First-principles data

r2SCAN+rVV10 gives ZrRuP2 (P63/mmc) an average volume per atom of 16.1 Å^3/atom.
r2SCAN+rVV10 gives (ClO2)Sc4Ge4OF27 (P1) a modulus of rigidity (G) of 22 GPa and a Young modulus of 54 GPa.
r2SCAN gives orthorhombic La<sub>2</sub>N<sub>3</sub>Sc (Pnma) a formation energy of -1.66 eV per atom.
r2SCAN gives monoclinic Ba<sub>4</sub>Bi<sub>4</sub>CuIn (Cm) an average volume per atom of 40.0 Å^3/atom.
r2SCAN+rVV10 gives YC (Pnma) a formation energy of -0.43 eV per atom.
r2SCAN+U predicts that LaTi7O12 (Pca21) has a magnetic moment of 0.35 μB/atom.
r2SCAN predicts that CrRu2Rh2 (I4/mmm) has an average volume per atom of 13.5 Å^3/atom.
r2SCAN+rVV10 gives CuMnOSe (P1) a max. atomic moment of 4.00 Bohr magnetons, a J<sub>s</sub> of 0.13 T, an absolute spin polarisation at the Fermi level of 33 % and an energy change from FM to the most stable non-FM ordering of -76 meV per magnetic atom.